DFT results

| compound | system | method | remark | result |
|---|---|---|---|---|
| amorphous mixed oxide of indium, gallium and zinc in the atomic proportions 1:3:6 | Zn atom (neighbours O at 1.90, 1.96 and 1.99 Å; nearest metal Zn at 2.64 Å; 1.96 Å from the defect) at an O vacancy (charge +1; the missing O was bonded to 4 Zn; nearest metals Zn at 1.9 Å, Zn at 2.0 Å, Zn at 2.8 Å, Zn at 2.9 Å and Zn at 3.2 Å) | HSE06 on r2SCAN geometries | not checked against measurements; a learned potential made the glass; the isotropic part lacks core polarization; this form is never the stable one in HSE06 | isotropic ⁶⁷Zn hyperfine coupling constant 251 MHz; principal ⁶⁷Zn HFCC (smallest in magnitude) 240 MHz; intermediate-magnitude ⁶⁷Zn A-tensor principal component 243 MHz; ⁶⁷Zn HFC tensor principal value of greatest magnitude 269 MHz |
| the gas-phase dissociative electron attachment e⁻ + TeOBr2 → TeOBr + Br⁻ | - | PBE0-D3(BJ)//ωB97X-D3(BJ) | not checked against measurements | reaction threshold energy from thermochemistry at 0 K -1.16 eV |
| amorphous In2O3 | O atom (bonded to 3 In; 2.56 Å from the defect) at an O vacancy holding one H (charge +1; as H on metal; the missing O was bonded to 4 In; nearest metals In at 2.0 Å, In at 2.1 Å, In at 2.4 Å, In at 2.4 Å and In at 3.7 Å) | DFT-r2SCAN | such values missed their lab check; a learned potential made the glass | ¹⁷O quadrupolar coupling constant C_Q 4.42 MHz; asymmetry parameter of the nuclear quadrupole interaction 0.33 |
| amorphous InGaZnO4 quenched at 270 K/ps | Ga atom (with a share of the trapped electrons; neighbours O at 1.84, 1.96 and 1.99 Å; nearest metal Ga at 2.46 Å; 3.64 Å from the defect) at interstitial H (charge -1; as a hydroxyl; nearest metals Zn at 2.6 Å, In at 2.6 Å, In at 2.7 Å, Ga at 3.0 Å and In at 3.4 Å) | HSE06 on r2SCAN geometries | such values missed their lab check; a learned potential made the glass; metals trap two of the electrons, and in HSE06 such forms are almost never as stable as charge +1 | NQCC C_Q for Ga-71 23.2 MHz; asymmetry parameter of the nuclear quadrupole interaction 0.21 |
| the gas-phase dissociation SnMe2(tBu) → SnMe2 + tBu | - | r2SCAN-D4//ωB97X-D3(BJ) | not checked against measurements | bond dissociation energy at 0 K 1.17 eV |
| diffusion of the Al vacancy in bulk corundum Al2O3 | Q = -3 | DFT-r2SCAN | not checked against measurements; no finite-size charge correction | barrier to migration 2.20 eV |
| Ru(0001), with a full layer of H in fcc hollows | C atom (in C6H19N2Si, which has no bond to the surface; bonded to 3 H and Si; C-Si 1.84 Å) of reacted SiMe2(NMe2)2 (turned into C6H19N2Si (with H from the slab, with no bond to the surface)), coverage 0.99 per nm² | r2SCAN ΔSCF on r2SCAN+rVV10 geometries | its lab check passed, but had no case like this; other products may be lower; the hole is probably overscreened in this small cell; a charge-transfer final state, so the main line may lie higher | C 1s core-level binding energy relative to E_F (calibrated against one experimental peak) 285.66 eV |
| atomic Al adsorbed on Al-terminated θ-CuAl2(001) precovered with 10.9 O per nm² | 1.46 nm² surface supercell | rev-vdW-DF2 | the surface itself rearranges; the layer has a lower arrangement that the search missed; may include a further rebuilding of the surface | closest Al(ads)–Cu(surf) contact 2.52 angstrom; minimum Al-Al bond length between adsorbate and surface 2.53 angstrom |